First-principles data

compound; case; functional; remark; bond length Mo-O [Å]; shortest bond length Mo-Mo [Å]; longest bond length Mo-Mo [Å]; bond length Mo-C (to the adsorbate) [Å]; bond length Mo-Ru (to the adsorbate) [Å]
0.5 ML O(3-fold hollow)/Mo(110)-(2×1); "surface Mo atom (bonded to O and 10 Mo, and to C and Ru of the adsorbate; 1.2 Å below the adsorbate-free surface's top heavy atom; one of 2 alike) beside reacted tricarbonyl(1,3-cyclohexadiene)ruthenium (split into C8H8O2Ru (on Mo and O) and CO (on Mo)), coverage 0.89 per nm²"; r2SCAN+rVV10; other products may be lower; 2.16; 2.60; 3.16; 2.14; 2.65